| compound | space group | case | theory | remark | energy of substitution [eV] |
|---|---|---|---|---|---|
| GaIr2Y5 | Fmmm, #69 | mercury atom occupying a gallium lattice site (HgGa), substituted fraction x = 1/4 | r2SCAN+SOC | doubtful: it includes the strain energy of another functional's geometry | -0.28 |
| Zn4PdCa2Si3 | P-4m2, #115 | sodium atom occupying a calcium lattice site (NaCa), substituted fraction x = 1/8 | optPBE-vdW | doubtful: it includes the strain energy of another functional's geometry | 1.54 |
| WTi4C4N | R-3m, #166 | oxygen atom occupying a nitrogen lattice site (ON), substituted fraction x = 1/4 | DFT-PBEsol | - | -1.73 |
| ordered CdS0.6Te0.4 | Cm, #8 | chlorine atom occupying a sulfur lattice site (ClS) (site 3 of 3), substituted fraction x = 1/9 | PET-OMat-S (machine-learned potential) | - | -0.29 |
| Cu2CaSb2O4Se2 | P-1, #2 | phosphorus atom occupying a selenium lattice site (PSe), substituted fraction x = 1/8 | r2SCAN+D3(BJ) | doubtful | 1.09 |
| Ag2AsS3 | Cm, #8 | chlorine atom occupying a sulfur lattice site (ClS) (next to 2 Ag and 2 As), substituted fraction x = 1/15 | PET-OMat-S (machine-learned potential) | - | -0.89 |
| ZnNbTi2 | P4/mmm, #123 | tantalum atom occupying a niobium lattice site (TaNb), substituted fraction x = 1/8 | mBEEF | doubtful: it includes the strain energy of another functional's geometry | 0.15 |
| hexagonal WSi2 | P6222 | Tl substituting for Si, 1 in 18 | DFT (LDA) | doubtful: it includes the strain energy of another functional's geometry | 3.34 |
| Th3P4-type La3Te4 | - | selenium atom occupying a tellurium lattice site (SeTe), substituted fraction x = 1/16 | SevenNet-l3i5 (machine-learned potential) | - | -0.49 |
| AlAg4Mg3 | R-3m, #166 | zinc atom occupying an aluminum lattice site (ZnAl), substituted fraction x = 1/4 | DFT-HSE06 | doubtful: it includes the strain energy of another functional's geometry | 0.12 |
| YPd5Si | P4/mmm | Au substituting for Pd (12-fold site), 1 in 20 | DFT-PBEsol | - | 0.29 |
| CaSnO3 | R-3 | Fe substituting for Sn, 1 in 8 | mBEEF | doubtful: it includes the strain energy of another functional's geometry | 2.52 |
| Au2CaSr2 | P4/mbm, #127 | tantalum atom occupying a calcium lattice site (TaCa), substituted fraction x = 1/6 | vdW-DF3-opt2 | doubtful: it includes the strain energy of another functional's geometry | 3.44 |
| Pd3PtGe2 | C2/c | Bi substituting for Ge, 1 in 8 | DFT-r2SCAN | - | 1.20 |
| Hf3ZrS2Se6 | P3m1 | P substituting for S (site 1 of 2), 1 in 8 | r2SCAN+rVV10 | - | 2.74 |
| Sn4Cu3MgCa2 | C222, #21 | nickel atom occupying a copper lattice site (NiCu) (8-fold site), substituted fraction x = 1/9 | PET-OMat-S (machine-learned potential) | - | 0.00 |